Computed values

Electrons in the conduction band of AgBO2 (Cc) was studied in r2SCAN+SOC, where its Seebeck coefficient at 300 K (doping 1e+18 per cm³) equals -478 μV/K, its Seebeck coefficient at 300 K (doping 1e+19 per cm³) equals -283 μV/K, its Seebeck coefficient at 300 K (doping 1e+20 per cm³) equals -112 μV/K and its Seebeck coefficient at 300 K (doping 1e+21 per cm³) equals -27 μV/K. Holes in Ba10(PO4)6S (P-3) was studied in HSE06+SOC (remark: The holes are so heavy that they may hop rather than move in bands, which the calculation assumes), where its Seebeck coefficient at 300 K (doping 1e+18 per cm³) equals 720 μV/K, its Seebeck coefficient at 300 K (doping 1e+19 per cm³) equals 521 μV/K, its Seebeck coefficient at 300 K (doping 1e+20 per cm³) equals 322 μV/K and its Seebeck coefficient at 300 K (doping 1e+21 per cm³) equals 117 μV/K. Within HSE06 hybrid DFT, positive charge carriers (holes) in CuP2Sm (I4/mmm) is found to have a Seebeck coefficient at 300 K (doping 1e+18 per cm³) of 0 μV/K, a Seebeck coefficient at 300 K (doping 1e+19 per cm³) of 0 μV/K, a Seebeck coefficient at 300 K (doping 1e+20 per cm³) of 0 μV/K and a Seebeck coefficient at 300 K (doping 1e+21 per cm³) of -8 μV/K. Within r2SCAN+SOC, positive charge carriers (holes) in P3Rb2 (Fmmm) (remark: The undoped crystal's own electrons and holes change the coefficient by 10 μV/K or more up to 10¹⁸ per cm³ at 900 K, and the second set's often at heavier doping and lower temperature too. Those values hang on the gap, and on giving electrons and holes the same relaxation time. r2SCAN usually makes a gap too narrow. HSE06 gives these bands a gap of 1.35 eV) is found to have a Seebeck coefficient at 300 K (doping 1e+18 per cm³) of 478 μV/K, a Seebeck coefficient at 300 K (doping 1e+19 per cm³) of 283 μV/K, a Seebeck coefficient at 300 K (doping 1e+20 per cm³) of 115 μV/K and a Seebeck coefficient at 300 K (doping 1e+21 per cm³) of 33 μV/K.